Simulation summary

| Compound | Space group | Theory | Result |
|---|---|---|---|
| TiVMo2O6 | R3 | r²SCAN+U shifted to the HSE06 gap | refractive index at long wavelengths 2.52; electronic permittivity 6.36; refractive index at 589 nm 3.39; birefringence at long wavelengths 0.013; birefringence at 589 nm 0.050; onset of direct absorption at 1 per μm 2.12 eV |
| Fe$_{12}$O$_{13}$ | P1 | r²SCAN+U shifted to the HSE06 gap | refractive index at long wavelengths 2.27; electronic permittivity 5.14; refractive index at 589 nm 2.52; birefringence at long wavelengths 0.073; birefringence at 589 nm 0.294; onset of direct absorption at 1 per μm 1.89 eV |
| K$_4$RuO$_4$ | I4/m | r²SCAN shifted to the HSE06 gap | refractive index at long wavelengths 1.93; electronic permittivity 3.72; refractive index at 589 nm 2.05; birefringence at long wavelengths 0.287; birefringence at 589 nm 0.366; onset of direct absorption at 1 per μm 2.22 eV |
| RbBePO$_4$ | Pna2$_1$ | r²SCAN shifted to the HSE06 gap | refractive index at long wavelengths 1.57; electronic permittivity 2.45; refractive index at 589 nm 1.57; birefringence at long wavelengths 0.009; birefringence at 589 nm 0.009; Abbe number 90 |
| Y$_3$AlTe$_6$ | Cmc2$_1$ | r²SCAN+rVV10 shifted to the HSE06 gap | refractive index at long wavelengths 2.89; electronic permittivity 8.35; refractive index at 589 nm 3.44; birefringence at long wavelengths 0.082; birefringence at 589 nm 0.099; onset of direct absorption at 1 per μm 1.95 eV |
| CaLaGaO$_4$ | Pnma | r²SCAN shifted to the HSE06 gap | refractive index at long wavelengths 1.82; electronic permittivity 3.30; refractive index at 589 nm 1.85; birefringence at long wavelengths 0.007; birefringence at 589 nm 0.009; Abbe number 43 |
| Pb$_2$GdAl$_3$O$_8$ | Pn$\bar{3}$m | r²SCAN shifted to the HSE06 gap | refractive index at long wavelengths 1.91; electronic permittivity 3.64; refractive index at 589 nm 1.95; Abbe number 28; onset of direct absorption at 1 per μm 4.48 eV; computed onset above band gap 0.42 eV |
| CsRbOsO4 | I-4 | r²SCAN+rVV10 shifted to the HSE06 gap | refractive index at long wavelengths 1.75; electronic permittivity 3.08; refractive index at 589 nm 1.81; birefringence at long wavelengths 0.213; birefringence at 589 nm 0.248; Abbe number 14 |
| ScVO$_2$(SeO$_3$)$_2$ | P2$_1$/c | r²SCAN shifted to the HSE06 gap | refractive index at long wavelengths 2.01; electronic permittivity 4.03; refractive index at 589 nm 2.07; birefringence at long wavelengths 0.125; birefringence at 589 nm 0.144; Abbe number 23 |
| Rb$_3$UO$_4$ | Cmmm | r²SCAN+U shifted to the HSE06 gap | refractive index at long wavelengths 1.80; electronic permittivity 3.26; refractive index at 589 nm 1.84; birefringence at long wavelengths 0.122; birefringence at 589 nm 0.131; Abbe number 32 |
| Ba$_2$Ca(BO$_3$)$_2$ | C2/m | r²SCAN shifted to the HSE06 gap | refractive index at long wavelengths 1.76; electronic permittivity 3.11; refractive index at 589 nm 1.78; birefringence at long wavelengths 0.078; birefringence at 589 nm 0.082; Abbe number 56 |
| Cr(NH$_3$)$_4$ICl$_2$ | C2/m | r²SCAN+U+rVV10 shifted to the HSE06 gap | refractive index at long wavelengths 1.74; electronic permittivity 3.04; refractive index at 589 nm 1.78; birefringence at long wavelengths 0.092; birefringence at 589 nm 0.106; Abbe number 29 |
| RbYPuBr6 | P-31c | r²SCAN+rVV10 shifted to the HSE06 gap | refractive index at long wavelengths 1.91; electronic permittivity 3.63; refractive index at 589 nm 1.48; birefringence at long wavelengths 0.204; birefringence at 589 nm 0.467; onset of direct absorption at 1 per μm 1.68 eV |
| KHgMnBr$_5$ | C2/c | r²SCAN+U+rVV10 shifted to the HSE06 gap | refractive index at long wavelengths 1.95; electronic permittivity 3.79; refractive index at 589 nm 2.05; birefringence at long wavelengths 0.106; birefringence at 589 nm 0.133; onset of direct absorption at 1 per μm 2.78 eV |
| MgGaMoO$_4$ | Imma | r²SCAN+U shifted to the HSE06 gap | refractive index at long wavelengths 2.07; electronic permittivity 4.28; refractive index at 589 nm 2.13; birefringence at long wavelengths 0.106; birefringence at 589 nm 0.131; Abbe number 20 |
| Zn$_2$SnTa$_2$O$_8$ | C2/c | r²SCAN shifted to the HSE06 gap | refractive index at long wavelengths 2.19; electronic permittivity 4.81; refractive index at 589 nm 2.28; birefringence at long wavelengths 0.063; birefringence at 589 nm 0.080; Abbe number 19 |
| FrZnCrF$_6$ | Imma | r²SCAN+U shifted to the HSE06 gap | refractive index at long wavelengths 1.54; electronic permittivity 2.38; refractive index at 589 nm 1.55; birefringence at long wavelengths 0.018; birefringence at 589 nm 0.019; Abbe number 72 |
| TlCe(CO3)2 | C2/c | r²SCAN+U shifted to the HSE06 gap | refractive index at long wavelengths 1.73; electronic permittivity 2.98; refractive index at 589 nm 1.75; birefringence at long wavelengths 0.119; birefringence at 589 nm 0.124; Abbe number 55 |
| BiTeBr | P63mc | r²SCAN+rVV10 shifted to the HSE06 gap | refractive index at long wavelengths 3.11; electronic permittivity 9.68; refractive index at 589 nm 3.75; birefringence at long wavelengths 0.254; birefringence at 589 nm 0.501; onset of direct absorption at 1 per μm 1.94 eV |
| CeVO$_3$ | P2$_1$/c | r²SCAN+U shifted to the HSE06 gap | refractive index at long wavelengths 2.23; electronic permittivity 4.96; refractive index at 589 nm 2.32; birefringence at long wavelengths 0.186; birefringence at 589 nm 0.280; onset of direct absorption at 1 per μm 2.75 eV |
| KNaSe5 | Cm | r²SCAN+rVV10 shifted to the HSE06 gap | refractive index at long wavelengths 3.07; electronic permittivity 9.45; refractive index at 589 nm 3.97; birefringence at long wavelengths 0.607; birefringence at 589 nm 1.248; onset of direct absorption at 1 per μm 1.68 eV |
| TlSr$_2$ScO$_5$ | Ima2 | r²SCAN shifted to the HSE06 gap | refractive index at long wavelengths 2.02; electronic permittivity 4.08; refractive index at 589 nm 2.11; birefringence at long wavelengths 0.133; birefringence at 589 nm 0.169; onset of direct absorption at 1 per μm 3.09 eV |
| CsLuP$_2$Se$_7$ | C2 | r²SCAN+rVV10 shifted to the HSE06 gap | refractive index at long wavelengths 2.39; electronic permittivity 5.70; refractive index at 589 nm 2.60; birefringence at long wavelengths 0.093; birefringence at 589 nm 0.173; onset of direct absorption at 1 per μm 2.52 eV |
| YO | P-3m1 | r²SCAN+rVV10 shifted to the HSE06 gap | refractive index at long wavelengths 2.88; electronic permittivity 8.32; refractive index at 589 nm 2.64; birefringence at long wavelengths 0.339; birefringence at 589 nm 0.174; onset of direct absorption at 1 per μm 1.44 eV |